reduced-density amorphous InGaZnO₄ (ρ = 5.24 g cm⁻³), O atom (bonded to 2 In and 1 Ga; 2.64 Å from the defect) at interstitial H (charge -1; as H on metal; nearest metals Zn at 1.8 Å, In at 1.9 Å, In at 2.8 Å, Ga at 2.8 Å and In at 3.1 Å) by HSE06 on r2SCAN geometries (remark: such values missed their lab check; a learned potential made the glass; usually not the lowest form at this charge) => oxygen-17 quadrupolar coupling C_Q 5.80 MHz